H-terminated fcc Rh(111) (ordered 1×1 adlayer, θ = 1 ML), primitive surface unit cell by DFT-r2SCAN (remark: the layer's order was imposed) => mean Rh-H bond length between added atoms and substrate 1.82 Å